DFT results

Formula; Space group; System; Method; Result
ScTaRuFe; F-43m; (110) surface, 8.7 Å film; DFT (LDA); density of states within about 0.2 eV of the Fermi level 0.868 states/eV per atom
WMo2ReS8; Cm; 2D form, 1 ML; rev-vdW-DF2; density of states within about 0.2 eV of the Fermi level 0.577 states/eV per atom
Zr2MnRh; -; (110) thin film, ca. 11 Å thick, outermost manganese exchanged for titanium; hybrid DFT (HSE06); "density of states within about 0.2 eV of the Fermi level 0.421 states/eV per atom; spin polarisation near the Fermi level 4.16 %; largest spin moment on one atom 1.443 μB"
SrCa2Pd2; P4/mbm; (100) surface, 15.8 Å film; DFT (PBEsol); density of states within about 0.2 eV of the Fermi level 0.352 states/eV per atom
Sc3Ru2Ni; P4/mmm; (110) surface, 6.7 Å film; DFT (r2SCAN); density of states within about 0.2 eV of the Fermi level 0.764 states/eV per atom
MgNi4P2 (11-20) surface; R-3m; d_slab = 3.8 Å; SOGGA; density of states within about 0.2 eV of the Fermi level 0.585 states/eV per atom
MnFe2PdNi2 (1 1 0) surface; P4/mmm; d_slab = 7.4 Å; DFT (PBEsol); "density of states within about 0.2 eV of the Fermi level 0.929 states/eV per atom; spin polarisation near the Fermi level -57.99 %; largest spin moment on one atom 3.875 μB"
Ta4Mo (1 0 0) surface; I4/m; d_slab = 18.2 Å; BLYP; density of states within about 0.2 eV of the Fermi level 1.024 states/eV per atom